Calculated properties

## amorphous In-Ga-Zn-O (In:Ga:Zn = 1:4:1), In atom (neighbours O at 2.06, 2.11, 2.15, 2.16 and 2.25 Å; nearest metal Zn at 3.07 Å; 4.35 Å from the defect) at an O vacancy with one H 3.7 Å away (charge 0; as H on metal; the missing O was bonded to 3 Ga; the metals nearest to the vacant site are Ga at 1.5 Å, Zn at 2.1 Å, Ga at 2.6 Å, Ga at 3.1 Å and In at 4.0 Å)
HSE06 on r²SCAN geometries results
remark: a learned potential made the glass; this form is never the stable one in HSE06
integrated s spin density within the atom's PAW sphere: 0.002 electrons
p-projected spin density integrated over the atomic PAW sphere: 0.001 electrons
on-site d spin population (PAW sphere): 0.001 electrons

## amorphous In-Ga-Zn-O (In:Ga:Zn = 1:1:2), O atom (neighbours Zn at 2.02 Å (which has 4 O), Zn at 2.05 Å (4 O), Zn at 2.07 Å (5 O), In at 2.11 Å (5 O); 2.41 Å from the defect) at an O vacancy with one H 4.0 Å away (charge 0; as H on metal; the missing O was bonded to 2 In and 2 Zn; the metals nearest to the vacant site are Ga at 1.8 Å, In at 2.0 Å, Zn at 2.1 Å, Zn at 2.8 Å and Zn at 3.3 Å)
HSE06 on r²SCAN geometries results
remark: a learned potential made the glass; this form is never the stable one in HSE06
integrated s spin density within the atom's PAW sphere: 0.003 electrons
p-projected spin density integrated over the atomic PAW sphere: 0.046 electrons

## amorphous In-Ga-Zn-O (In:Ga:Zn = 2:1:1), H atom (neighbours Ga at 1.57 Å (which has 3 O), Ga at 1.99 Å (4 O); nearest O at 2.46 and 2.49 Å) at an O vacancy with one H 2.4 Å away (charge 0; as H on metal; the missing O was bonded to 1 In and 2 Ga; the metals nearest to the vacant site are In at 1.8 Å, In at 2.4 Å, Ga at 2.6 Å, Zn at 3.0 Å and Ga at 3.5 Å)
DFT (r2SCAN) results
remark: a learned potential made the glass; this form is never the stable one in HSE06
integrated s spin density within the atom's PAW sphere: 0.011 electrons

## amorphous In-Ga oxide (In:Ga = 1:1), In atom (neighbours O at 2.13, 2.17, 2.25 and 2.34 Å; nearest metal Ga at 3.32 Å; 3.38 Å from the defect) with the most spin in its sphere at an O vacancy holding one H (charge 0; as H on metal; the missing O was bonded to 1 In and 2 Ga; nearest metals In at 2.1 Å, Ga at 2.1 Å, Ga at 2.2 Å, Ga at 3.1 Å and In at 3.4 Å)
HSE06 on r²SCAN geometries results
remark: a learned potential made the glass; this form is never the stable one in HSE06
integrated s spin density within the atom's PAW sphere: 0.218 electrons
p-projected spin density integrated over the atomic PAW sphere: 0.083 electrons
on-site d spin population (PAW sphere): 0.003 electrons

## gallium zinc oxide (amorphous, 1 Ga per 2 Zn), Zn atom (neighbours O at 1.93, 1.96 and 2.07 Å; nearest metal Zn at 3.00 Å; 1.74 Å from the defect) at an O vacancy with one H 2.9 Å away (charge 0; as H on metal; the missing O was bonded to 1 Ga and 3 Zn; the metals nearest to the vacant site are Zn at 1.7 Å, Zn at 1.9 Å, Ga at 3.4 Å, Zn at 3.4 Å and Ga at 3.6 Å)
LAK on r²SCAN geometries results
remark: a learned potential made the glass; this form is never the stable one in HSE06
integrated s spin density within the atom's PAW sphere: 0.063 electrons
p-projected spin density integrated over the atomic PAW sphere: 0.044 electrons
on-site d spin population (PAW sphere): 0.006 electrons

## amorphous InGaZnO4 of low density (5.24 g/cm³), In atom (neighbours O at 2.08, 2.12 and 2.14 Å; nearest metal Zn at 3.08 Å; 2.92 Å from the defect) with the most spin in its sphere at an O vacancy holding one H (charge 0; as H on metal; the missing O was bonded to 2 Ga and 1 Zn; nearest metals Ga at 1.8 Å, Ga at 1.8 Å, In at 3.0 Å, Zn at 3.1 Å and Zn at 4.0 Å)
DFT (r2SCAN) results
remark: a learned potential made the glass; this form is never the stable one in HSE06
integrated s spin density within the atom's PAW sphere: 0.223 electrons
p-projected spin density integrated over the atomic PAW sphere: 0.107 electrons
on-site d spin population (PAW sphere): -0.007 electrons

## amorphous In-Ga-Zn-O (In:Ga:Zn = 1:3:6), H atom (neighbours Ga at 1.59 Å (which has 3 O), Zn at 1.72 Å (4 O); nearest O at 2.29 and 2.48 Å) at an O vacancy with one H 4.0 Å away (charge 0; as H on metal; the missing O was bonded to 1 Ga and 3 Zn; the metals nearest to the vacant site are Zn at 1.6 Å, Zn at 1.7 Å, Zn at 1.8 Å, Zn at 3.5 Å and Zn at 3.5 Å)
HSE06 on r²SCAN geometries results
remark: a learned potential made the glass; this form is never the stable one in HSE06
integrated s spin density within the atom's PAW sphere: 0.003 electrons

## amorphous In-Ga-Zn-O (In:Ga:Zn = 2:1:2), Ga atom (neighbours O at 1.91, 1.93, 1.94 and 2.08 Å; H at 1.68 Å; nearest metal In at 2.96 Å; 1.58 Å from the defect) at an O vacancy holding one H (charge 0; as H on metal; the missing O was bonded to 2 In and 1 Ga; nearest metals Ga at 1.6 Å, In at 1.7 Å, Ga at 3.3 Å, In at 3.4 Å and Zn at 3.5 Å)
LAK on r²SCAN geometries results
remark: a learned potential made the glass; it may ionize in a larger cell; this form is never the stable one in HSE06
integrated s spin density within the atom's PAW sphere: -0.007 electrons
p-projected spin density integrated over the atomic PAW sphere: -0.001 electrons
on-site d spin population (PAW sphere): 0.011 electrons

## amorphous In-Ga-Zn-O (In:Ga:Zn = 3:2:1), Zn atom (neighbours O at 1.87, 1.94, 2.05 and 2.14 Å; nearest metal Ga at 2.91 Å; 2.15 Å from the defect) at an O vacancy with one H 3.1 Å away (charge 0; as H on metal; the missing O was bonded to 2 In and 2 Ga; the metals nearest to the vacant site are Zn at 2.2 Å, In at 2.2 Å, In at 2.3 Å, In at 2.5 Å and Ga at 3.6 Å)
LAK on r²SCAN geometries results
remark: a learned potential made the glass; it may ionize in a larger cell; this form is never the stable one in HSE06
integrated s spin density within the atom's PAW sphere: 0.002 electrons
p-projected spin density integrated over the atomic PAW sphere: 0.005 electrons
on-site d spin population (PAW sphere): 0.013 electrons

## gallium zinc oxide (amorphous, 1 Ga per 1 Zn), Ga atom (neighbours O at 1.80, 1.84, 1.87 and 1.91 Å; nearest metal Zn at 3.09 Å; 4.81 Å from the defect) at an O vacancy holding one H (charge 0; as H on metal; the missing O was bonded to 3 Ga; nearest metals Ga at 1.6 Å, Ga at 2.0 Å, Ga at 2.1 Å, Zn at 3.2 Å and Zn at 3.3 Å)
DFT (r2SCAN) results
remark: a learned potential made the glass; it may ionize in a larger cell; this form is never the stable one in HSE06
integrated s spin density within the atom's PAW sphere: 0.002 electrons
p-projected spin density integrated over the atomic PAW sphere: 0.002 electrons
on-site d spin population (PAW sphere): 0.001 electrons

## indium gallium oxide (amorphous, 1 In per 2 Ga), Ga atom (neighbours O at 1.79, 1.82 and 1.91 Å; nearest metal Ga at 2.91 Å; 1.79 Å from the defect) with the most spin in its sphere at an O vacancy (charge +1; the missing O was bonded to 3 Ga; nearest metals Ga at 1.6 Å, Ga at 1.8 Å, Ga at 2.1 Å, In at 3.1 Å and Ga at 3.6 Å)
LAK on r²SCAN geometries results
remark: a learned potential made the glass; it may ionize in a larger cell; this form is never the stable one in HSE06
integrated s spin density within the atom's PAW sphere: 0.041 electrons
p-projected spin density integrated over the atomic PAW sphere: 0.053 electrons
on-site d spin population (PAW sphere): 0.018 electrons

## indium zinc oxide (amorphous, 1 In per 2 Zn), H atom (neighbours Zn at 1.63 Å (which has 3 O), Zn at 1.75 Å (3 O); nearest O at 2.62 and 2.75 Å) at an O vacancy holding one H (charge 0; as H on metal; the missing O was bonded to 1 In and 3 Zn; nearest metals Zn at 2.0 Å, Zn at 2.3 Å, Zn at 2.3 Å, In at 2.4 Å and Zn at 2.7 Å)
HSE06 on r²SCAN geometries results
remark: a learned potential made the glass; it may ionize in a larger cell; this form is never the stable one in HSE06
integrated s spin density within the atom's PAW sphere: 0.006 electrons

## amorphous In-Ga-Zn oxide (In:Ga:Zn = 1:3:2), Ga atom (neighbours O at 1.89, 1.90, 1.92, 2.04 and 2.08 Å; nearest metal Ga at 2.88 Å; 5.21 Å from the defect) at an O vacancy holding one H (charge 0; as H on metal; the missing O was bonded to 1 In and 2 Ga; nearest metals Ga at 1.7 Å, In at 2.2 Å, Ga at 2.8 Å, Ga at 2.8 Å and Ga at 3.3 Å)
HSE06 on r²SCAN geometries results
remark: a learned potential made the glass; this form is never the stable one in HSE06
integrated s spin density within the atom's PAW sphere: 0.004 electrons
p-projected spin density integrated over the atomic PAW sphere: 0.007 electrons
on-site d spin population (PAW sphere): 0.006 electrons

## amorphous In-Ga-Zn-O (In:Ga:Zn = 1:2:1), Ga atom (neighbours O at 1.84, 1.90 and 1.96 Å; nearest metal Zn at 3.18 Å; 1.79 Å from the defect) with the most spin in its sphere at an O vacancy holding one H (charge 0; as H on metal; the missing O was bonded to 1 In, 1 Ga and 1 Zn; nearest metals Ga at 1.8 Å, Zn at 2.2 Å, In at 2.5 Å, Zn at 3.2 Å and Ga at 3.2 Å)
DFT (r2SCAN) results
remark: a learned potential made the glass; this form is never the stable one in HSE06
integrated s spin density within the atom's PAW sphere: 0.145 electrons
p-projected spin density integrated over the atomic PAW sphere: 0.095 electrons
on-site d spin population (PAW sphere): 0.004 electrons

## amorphous In-Ga-Zn-O (In:Ga:Zn = 1:1:4), H atom (neighbours Zn at 1.60 Å (which has 3 O), Zn at 1.89 Å (4 O); nearest O at 2.78 and 2.78 Å) at an O vacancy holding one H (charge 0; as H on metal; the missing O was bonded to 1 Ga and 2 Zn; nearest metals Zn at 1.7 Å, Ga at 1.8 Å, Zn at 2.1 Å, Zn at 3.1 Å and Zn at 3.2 Å)
DFT (r2SCAN) results
remark: a learned potential made the glass; it may ionize in a larger cell; this form is never the stable one in HSE06
integrated s spin density within the atom's PAW sphere: 0.038 electrons